crystal & case & method & remark & F 1s BE (vs. E_vac, one-point calibration to experiment) [eV] \\
\hline
Al2O3 (amorphous, 7.2 surface F per nm²) & surface F atom (bonded to 2 Al; level with the surface's top heavy atom; one of 2 alike) & PBEsol ΔSCF on r2SCAN+rVV10 geometries & its lab check passed, but had no case like this; one small patch, and a learned potential made the glass; the surface is metastable, as it has a lower form & 692.24 \\